crystal  space group  case  method  result  experimental value
tetragonal YAgGa2Al  I-4m2  -  r2SCAN  incompressibility 91 GPa  -
Y2Au3ZnAl4  P-4m2  -  r2SCAN  resistivity–mean free path product along the worst axis 17.6 ×10⁻¹⁶ Ω m²  -
ScPd9Te2  P4/mmm  -  r2SCAN  tellurium 5p occupation number per atom 3.9; tellurium 5p band centre (filled states only, Fermi level at zero) -5.19 eV  -
orthorhombic Sc3PdO  Cmcm  -  r2SCAN  resistivity–mean free path product along the worst axis 37.3 ×10⁻¹⁶ Ω m²  -
hexagonal MgNi6Sn  P-6m2  -  r2SCAN  shear modulus of elasticity 64.5 GPa; modulus of elasticity 171 GPa; Poisson's coefficient ν 0.32; ρ 8.40 g/cm³; B 161 GPa; universal elastic anisotropy (AU) 0.28  -
monoclinic Y3Ir3Si  C2/m  -  r2SCAN  formation energy per atom -1.0 eV per atom  -
cubic Ta6WRh  Pm-3  -  r2SCAN  11 component of the elastic stiffness tensor in Voigt notation 405 GPa; 12 component of the elastic stiffness tensor in Voigt notation 147 GPa; 44 component of the elastic stiffness tensor in Voigt notation 74.7 GPa  -
orthorhombic La2Au3Ge  Fmmm  -  r2SCAN  volume 24 Å^3/atom  -
NaRaCuF6  P312  -  r2SCAN shifted to the HSE06 gap  ordinary index no at 589 nm (E ⊥ c) 1.54; refractive index nc at 589 nm 1.55  -
tetragonal LaY2SnC  P4/mmm  119Sn Mössbauer spectroscopy  r2SCAN  tin isomer shift referenced to SnO2 or CaSnO3 1.72 mm/s; quadrupolar splitting for Sn -0.59 mm/s; EFG tensor eigenvalue Vzz for Sn 7.13 ×10²¹ V/m²; ηQ(Sn) 0.00  -
monoclinic Ca2WO5  C2  -  r2SCAN  electron m* (∥ b) 1.8 m0; electron effective mass me* at 15° from a 4.0 m0; conduction-band effective mass at 15° from the normal to the (001) plane 15 m0  -
hexagonal NiAlAm3S7  P63  -  r2SCAN  avg. Bader vol. (Ni) 10.3 Å^3; avg. Bader vol. (Al) 5.0 Å^3; avg. Bader vol. (Am) 19.9 Å^3; avg. Bader vol. (S) 26.0 Å^3  -
Ba2SrCu3O6  P4/mmm  -  r2SCAN  total magnetic moment per atom 0.0 μB/atom  -
orthorhombic Cd2RhNpO8  Cmmm  -  r2SCAN shifted to the HSE06 gap  index of refraction for a-polarized light (589 nm) 3.52; n (E ∥ b, λ = 589 nm) 2.37; refractive index nc at 589 nm 2.97  -
rhombohedral CoRh2IrAl4  R-3m  -  r2SCAN  absolute local spin moment on Co including SOC 1.12 μB  -
orthorhombic Nb12IrAu3  Pmmm  -  r2SCAN  resistivity–mean free path product along the worst axis 15.5 ×10⁻¹⁶ Ω m²  -
monoclinic Au8Zn2Ga  C2/m  -  r2SCAN  interband imaginary permittivity ε″ at 0.5 eV 108; interband imaginary permittivity ε″ at 0.75 eV 64; interband imaginary permittivity ε″ at 1 eV 40; interband imaginary permittivity ε″ at 1.25 eV 24; interband imaginary permittivity ε″ at 1.5 eV 18; interband imaginary permittivity ε″ at 2 eV 13  -
monoclinic Na2Cr(AsO4)(CO3)  P21/m  -  r2SCAN+U shifted to the HSE06 gap  direct absorption onset at α = 1 μm⁻¹ 5.39 eV; calculated optical absorption onset relative to Eg 0.35 eV; direct absorption onset at α = 10 μm⁻¹ 6.03 eV; direct contribution to the absorption coefficient at 589 nm 0.00 per μm; maximum theoretical PV efficiency for a 0.5-micrometer-thick absorber (direct absorption only) 0.0 %  -
monoclinic Y6SiSe5  C2/m  -  r2SCAN  shear modulus of elasticity 46.2 GPa; modulus of elasticity 116 GPa; Poisson's coefficient ν 0.25; ρ 5.46 g/cm³; B 77.8 GPa; universal elastic anisotropy (AU) 1.1  -
monoclinic AuRhS2  P2/c  -  r2SCAN  electron effective mass m* 0.34 m0  -
high cristobalite (SiO2)  -  -  r2SCAN  incompressibility 158 GPa  SiO2 (amorphous, vitreous silica): bulk modulus = 37.4 GPa (298 K)
trigonal Li2AtBr  P3m1  -  r2SCAN+rVV10 shifted to the HSE06 gap  direct absorption onset at α = 1 μm⁻¹ 4.16 eV; calculated optical absorption onset relative to Eg 0.06 eV; direct absorption onset at α = 10 μm⁻¹ 5.69 eV; direct contribution to the absorption coefficient at 589 nm 0.00 per μm; maximum theoretical PV efficiency for a 0.5-micrometer-thick absorber (direct absorption only) 0.0 %  -
trigonal CsLu(SeO4)2  P-3  -  HSE06  calculated minimum direct band gap 6.20 eV; calculated energy gap including spin-orbit interaction 6.12 eV  -
tetragonal MnCu4Zn  P4/mmm  -  r2SCAN  nearest-neighbour spacing d(Cu–Cu) 2.50 Å; nearest-neighbour Cu–Zn distance 2.53 Å; nearest-neighbour Mn–Cu distance 2.56 Å  -